Simulation summary

Fe<sub>3</sub>MnS<sub>4</sub> (P-42m, no. 111) was studied in HSE, where its magnetization M equals 0.1 Bohr magnetons per atom.
MnSr<sub>2</sub>CdO<sub>5</sub> (Immm, no. 71) was studied in vdW-DF2 (remark: not the ground state), where its max. atomic spin moment m<sub>s</sub> equals 2.596 μB.
Within GGA-PBEsol, PuIn3 (Pm-3m) (remark: not the ground state; doubtful) is found to have a magnetization M of 1.4 Bohr magnetons per atom.
CSe<sub>2</sub> (carbon diselenide) (P4<sub>2</sub>/mnm, no. 136) (P = 3 GPa) was studied in r2SCAN+D3(BJ) (remark: doubtful), where its harmonic average of the effective mass of holes over crystal directions equals 0.538 mₑ.
Within HSE, trigonal LiTlTiF6 (P312) (+3% (0001) biaxial strain, out-of-plane dimension fixed) is found to have a calculated smallest direct gap of 5.385 eV, an energy difference ΔE with respect to the unstrained lattice of 4.018 meV atom⁻¹ and a ⟨σ<sub>∥</sub>⟩ (tension positive) of 1.797 GPa.
Within r²SCAN, FeMn<sub>2</sub>Nb (P4/mmm, no. 123) (remark: doubtful: it relaxed to a cell whose proportions differ from the given one's by over 8%) is found to have a magnetization M of 1.9 Bohr magnetons per atom.
NiAgCo<sub>2</sub> (P4/mmm, no. 123) was studied in EAM (force field), where its cell volume per atom equals 13 Å3/atom.
Gd<sub>3</sub>S<sub>2</sub>F<sub>4</sub> (I4/mmm, no. 139) (under uniaxial strain of -1.5% in the [001] direction) was studied in HSE, where its cell volume per atom equals 16 Å3/atom.
Within PET-OMat-S (machine-learned potential), LuNiPb (P63mc) (at 2 GPa) is found to have a cell volume per atom of 20 Å3/atom.
CdMgSTe (I-4m2) (at 2 GPa) was studied in GGA-PBEsol, where its calculated electronic band gap equals 0.0 eV.
TaTiLaO<sub>6</sub> (P-31c, no. 163) was studied in HSE, where its cell volume per atom equals 13 Å3/atom.
In<sub>2</sub>PAs (P3m1, no. 156) was studied in r²SCAN, where its bulk modulus B equals 62 GPa.